pyrrole adsorbed on W(110), with half a layer of O in threefold hollows (2×1), not dissociated, surface concentration 0.88E14 cm-2 | r2SCAN+rVV10 | shortest C(adsorbate)-W(surface) bond length: 2.81 Å | shortest donor-H-to-acceptor distance in N-H···O hydrogen bonds from the adsorbate: 2.25 Å | largest change in C-C bond length on adsorption: 0.028 Å | largest change in C-N bond length on adsorption: 0.015 Å
melt-quenched amorphous InGaZnO4 (quench rate 270 K/ps), O atom (bonded to 1 In and 2 Ga; 2.63 Å from the defect) at an O vacancy holding one H (charge +1; as H on metal; the missing O was bonded to 2 In and 2 Ga; nearest metals Ga at 1.9 Å, In at 2.2 Å, Ga at 2.6 Å, In at 2.8 Å and In at 3.5 Å) | DFT (r2SCAN) (remark: such values missed their lab check; a learned potential made the glass) | ¹⁷O quadrupole coupling constant (C_Q): 4.73 MHz | quadrupolar asymmetry parameter ηQ: 0.40
non-crystalline SiO2, reaction Si-O + HF → Si-F + H-O of one molecule with one Si-O bond, one bond selected for low ETS, r = 1.62 Å, CN(attacked Si) = 4 O, CN(leaving O) = 2 Si, θ(Si–O–Si) = 128° | r2SCAN+rVV10 (remark: not checked against measurements; a learned potential made the glass) | pre-reactive complex energy relative to the separated reactants (free molecule and empty glass): -0.43 eV
Al(CH3CH(CH2)CH3)2(CH3CH(CH3)O) adsorbed on Al-terminated γ-TiAl(110) | rev-vdW-DF2 (remark: some starts fell apart, so it may be short-lived) | shortest adsorbate-surface Al-Al bond length: 2.67 Å | shortest adsorbate-to-substrate Al–Ti bond distance: 2.95 Å | shortest adsorbate-to-substrate C–Al bond distance: 2.31 Å | shortest adsorbate-to-substrate O–Al bond distance: 1.89 Å | longest Al–C bond in the adsorbed species: 2.18 Å | r_max(C–C), adsorbate-internal bonds: 1.55 Å
aqueous cleavage of the Si-C bond of Si(OH)3-CH=CH2 (a cluster model of a low-k film, as made or after a plasma) by HF, 3 added explicit waters, c(etchant) = 1 mol/L, direct no-adduct path instead of the lowest path located | LC-ωPBE-D3(BJ)/SMD//B3LYP-D4 (remark: this method missed its lab check) | activation free energy at 25 °C (largest rise from the reactants or any earlier minimum): 150.5 kJ mol⁻¹
4H-carborundum (No. 186), pair made of O incorporated on the C sublattice and Ge incorporated on the Si sublattice, 4H polytype, charge +2, C3v symmetry, atom: the defect's O, with 3 Si and 1 Ge as neighbours | PBEsol at r2SCAN's lattice | Einstein frequency along the stiffest axis (all other atoms fixed): 407 1/cm
conversion of surface-bound RuCl2(CO)3 and AlH3 into surface-bound RuCl(CO)3 and AlH3Cl on Ru(0001) | RPBE//rev-vdW-DF2 (remark: the saddle has no imaginary mode on a rigid slab; the saddle is mainly another motion than the bond's breaking) | transition-state energy relative to the separately adsorbed reactants: 0.58 eV
bare Pt(111) facet, reaction Mo(CO)6 → Mo(CO)5* + CO* (dissociative adsorption), surface cell area 1.07 nm² | r2SCAN+rVV10 (remark: this method missed its lab check on barriers; its electronic state is in doubt) | activation energy with respect to the adsorbed reactant: 0.06 eV | TS energy vs. separated reactants: -2.89 eV | backward reaction barrier: 0.93 eV
WBr4⁺ → WBr3⁺ + Br (gas phase) | ωB97M-V//ωB97X-D3(BJ) (remark: not checked against measurements; a ground state's spin is unsure) | D(0 K): 3.24 eV
the reaction AlCl* → Al* + Cl* on Mo(321) | r2SCAN+rVV10//rev-vdW-DF2 (remark: this method puts whole depositions too far uphill) | surface reaction energy ΔE, each adsorbate in its own cell: -0.50 eV
amorphous Si3N4 with 4.3 NH2 and 4.3 NH per 100 Å² of surface, benzenethiol adsorbed, A = 1.16 nm², P = 10 Pa | transition-state theory on ωB97M-V//r2SCAN+rVV10 (remark: not checked against measurements; one patch of a glass that a learned potential made; the slab has a lower form) | log10 of the equilibrium site occupancy (fraction of sites) by the intact molecule at 250 °C, neglecting reactions: -5.7
free-standing Hf0.5Zr0.5O2 slab (parent phase: polar orthorhombic Pca21, orientation: (010), cation layers: 6), polar axis: c, cation order: alternating Hf/Zr planes, added O (as peroxide): 2 per face per 27 Å² cell | HSE06 on r2SCAN+rVV10 geometries (remark: not checked against measurements) | surface formation energy (mean of both faces, relative to the crystal and free O2 at 0 K): 2.14 J/m^2 | ΔE vs. bulk m-phase (P21/c) and free O2 at 0 K: 656.9 meV per cation | E_rel of the parent crystal (reference: bulk monoclinic P21/c): 66.5 meV per cation | peroxide formation energy per added O, referenced to the clean slab and O2 (negative = exothermic): 0.255 eV | abs. face-to-face vacuum-level offset: 0.01 eV | shift in bulk-based ionization potential from the bare-slab value (averaged over both surfaces): 1.85 eV
amorphous SiBCN with 8 at.% H (Si28B24N54C8H10 model), reaction B-C + NH3 → B-NH2 + H-C of one molecule with one B-C bond, local environment of one bond selected as typical: 1.62 Å long, 2 N and 1 C on the attacked B, 3 B and 1 Si on the outgoing C, whose other bonds lie at 104°, 113° and 133° to it | r2SCAN on r2SCAN+rVV10 geometries (remark: barely checked against measurements; the glass is a bond-switching model; this glass's gap and easiest reactions may be those of defects; probably about 0.2 eV too low, to judge by coupled cluster on molecules) | ΔE‡ (relative to the separated gas molecule and glass): 2.32 eV
3R-molybdenum(IV) sulfide, La incorporated on the Mo sublattice | DD-RSH-CAM (remark: a charge may not be stable; this method missed its lab check) | lowest value of q among the stable charge states: -3 e
SiMe3(NMe2) adsorbed on fluorinated anatase TiO2(101), with 5.2 terminal F and 5.2 bridging F per nm², not dissociated, surface concentration 0.86E14 cm-2 | rev-vdW-DF2//r2SCAN+rVV10 (remark: not checked against measurements; the gap nearly closes, so it's sensitive to the cell and method) | energy of adsorption, negative when adsorption is favorable: -0.82 eV
the reaction Cu(hfac)2* → Cu(CF3C(O)CC(CF3)O)(hfac)* + H* on Al-terminated θ-CuAl2(001) precovered with 3.8 C2H5 per nm², 1.83 nm² cell, hfac: hexafluoroacetylacetonate | harmonic transition-state theory on rev-vdW-DF2 (remark: this method missed its lab check on clean surfaces' barriers; the barrier may be too high, as the path starts above the reactants' lowest state; the layer rearranges into a higher form than its reference, and a lower one may exist; may be too fast, as any rise to the separated fragments isn't counted) | log10 of the reactive sticking probability at 300 °C, assuming no blocking by the layer: 0.0
W_In + H near the a-Al2O3/bixbyite-In2O3(001) interface, 0.9 Å past interface 1 into the bixbyite In2O3 | DFT (r2SCAN) (remark: one site in one model; the passivant doesn't stay bonded at the defect; its depth differs with its charge; this method missed its lab check) | O-H bond length, charge state +4: 0.974 Å | harmonic O-H stretch frequency at charge +4: 3569 1/cm | O-H stretch wavenumber with anharmonic correction, charge +4: 3352 1/cm | O-D stretch frequency in the harmonic approximation, charge state +4: 2599 1/cm | O-D stretch frequency including anharmonicity, defect charge +4: 2483 1/cm
excess Al atom dissolved in porous OSG (SiCOH) at two methyl groups per three Si, q = +1, midgap Fermi level, mean over the most stable site in each supercell | HSE06 on r2SCAN geometries (remark: not checked against measurements; the glass is a bond-switching model) | solution energy referenced to the isolated Al atom: -2.91 eV
orthorhombic AlZr (No. 63), 0.2 at% Zr above stoichiometry | r2SCAN + dilute-defect thermodynamics (remark: this method missed its lab check on diffusion in compounds; a lower path may exist) | effective diffusion activation energy parallel to a at 300 °C, divacancy mechanism, including formation and migration terms: 5.50 eV
monoclinic ZrO2 (P21/c), Li on Zr's site | r2SCAN with HSE06 band edges (remark: a charge may not be stable) | zero-phonon energy for electron capture at a centre of charge 0: 3.74 eV | E_rel (e⁻ capture at q = 0): 1.28 eV | mean phonon energy ħω for electron capture at q = 0: 80 meV | Huang–Rhys factor (lower bound) for electron capture in the 0 charge state: 16.0 | classical NMP barrier (e⁻ capture, initial charge state 0): 1.17 eV | free-to-bound emission linewidth at room temperature (electron capture in charge state 0): 0.79 eV
hexagonal Pb3CdZr5 (No. 193), r²SCAN geometry | hybrid DFT (HSE06) | average Fermi velocity: 3.84 ×10⁵ m/s
elemental silicon, Se–vacancy pair, charge +1, spin 1/2, about Cs symmetry, nucleus: Si with 4 Si at 2.34 to 2.38 Å, 5.92 Å from the atom with the most spin, mean of 2 alike | hybrid DFT (HSE06) (remark: the isotropic part lacks core polarization) | smallest-magnitude principal value of the ²⁹Si hyperfine tensor: -14.6 MHz | median-magnitude eigenvalue of A(²⁹Si): -14.8 MHz | largest-magnitude principal value of the ²⁹Si hyperfine tensor: -24.6 MHz
gaseous InMe2(PMe3), name: dimethyl(trimethylphosphine)indium | ωB97M-V//ωB97X-D3(BJ) (remark: not checked against measurements) | adiabatic ionization energy: 4.77 eV
wurtzite-structure AlN containing 16.7 at.% magnesium and 16.7 at.% silicon relative to total cations, zero stress, single Al32Mg8Si8N48 SQS, monodomain state | DFT (r2SCAN) (remark: the same calculation in r2SCAN+rVV10 missed its lab check) | piezoelectric strain constant d33: 5.3 pm/V | piezoelectric strain constant d31: -2.2 pm/V | piezoelectric strain constant d15: -2.6 pm/V | clamped-film piezoelectric coefficient d33,f along c: 4.01 pm/V